{"formula": "reduced-density amorphous InGaZnO4 (ρ = 5.24 g cm⁻³)", "case": "O atom (bonded to 3 In and 1 Ga at 1.83 to 2.35 Å), defect-free, quenched sample 7", "xc": "HSE06 on r²SCAN geometries", "remark": "such values missed their lab check; a learned potential made the glass", "quadrupole coupling C_Q of ¹⁷O [MHz]": -2.93}